Simulation summary

When Mo(CO)6 adsorbed on a full inhibitor layer of acetic acid (bound by AcOH + OH* → C2H3O2* + H2O; 5.4 per nm²), less one molecule per cell, on amorphous Al2O3 with 7.2 OH/nm² (1.11 nm² cell) is calculated with r2SCAN+rVV10 (remark: one patch of a glass that a learned potential made; the reference layer relaxed to a lower form; the slab has a lower form), the minimum O(molecule)–Al(surface) distance is 3.11 Å, the elevation of the precursor's Mo above the highest non-hydrogen atom of the undisturbed layer is 0.6 Å and the net Bader charge on the adsorbed molecule is -0.03 e.